First-principles data

BiGaBa (space group P3m1, No. 156) by r2SCAN → calculated E$_g$^dir 0.642 eV
CaMgSe2 (space group P4/mmm) by B3LYP → calculated E$_g$^dir 2.692 eV
Y3Sc2Al2N7 (space group I4/mmm) by v2-sregTM → calculated E$_g$^dir 0.323 eV
TlPF$_4$ (space group C2, No. 5) by r2SCANh → calculated E$_g$^dir 5.208 eV
GaIn$_4$P$_4$Sb (space group Imm2, No. 44), external pressure of 4.5 GPa by GW (G0W0 from r2SCAN) → calculated E$_g$^dir 1.157 eV
TaAsO$_5$ (space group P4/nmm, No. 129) by HISS+SOC → calculated E$_g$^dir 6.821 eV
CdZn$_3$O$_2$S$_2$ (space group C2, No. 5) by r2SCAN → calculated E$_g$^dir 1.377 eV
barium aluminum tantalate (space group Fm$\bar{3}$m, No. 225) by GW (G0W0 from PBEsol) → calculated E$_g$^dir 5.303 eV